Computed values

We ran HSE06 hybrid DFT on AlTaO4 (aluminum tantalate) (No. 12) and found that its calculated min. direct gap is 6.11 eV.

We ran Boltzmann equation in r2SCAN+rVV10 on Cd2ZnSe2S (Cmc21) and found that its ratio of coherence conductivity κ_c to total lattice thermal conductivity κ_L at 300 K (BTE with the r2SCAN functional) is 2.00 %, its highest-to-lowest directional ratio of lattice thermal conductivity κ_l at 300 K obtained by solving the BTE with r2SCAN force constants is 1.12, its smallest principal value of the lattice thermal conductivity tensor at 300 K from the Boltzmann transport equation with r²SCAN is 4.63 W m⁻¹ K⁻¹, its mean phonon Γ/ω at 300 K (r2SCAN BTE) is 2.12 % and its mean phonon thermal conductivity κ_ph at 300 K calculated using r2SCAN with van der Waals corrections is 4.94 W m⁻¹ K⁻¹.